First-principles data

Task: estimate the HSE06 result for the Al_Hf–W_Hf complex in monoclinic hafnia (charge -1, spin 1, about C1 symmetry, nucleus: W with 7 O at 2.04 to 2.20 Å, part of the defect and with the most spin) (remark: transition-metal guests' couplings missed their lab check; much of the isotropic part may be the PAW potential's error; the PAW potential made test molecules' isotropic parts too large; the orbital term is left out, and may be large; the isotropic part lacks core polarization; in a test radical the isotropic part was over 25% off the all-electron value).
Answer: principal ¹⁸³W hyperfine coupling constant (smallest in magnitude) -162 MHz, tungsten-183 principal hyperfine parameter (middle by magnitude) -180 MHz and ¹⁸³W principal hyperfine coupling constant of largest magnitude -200 MHz